With RPBE//rev-vdW-DF2, we obtain for the reaction CH3CO* → CH3C* + O* on Rh(100) (remark: not checked against measurements) a reaction energy (each species adsorbed separately) of 0.04 eV.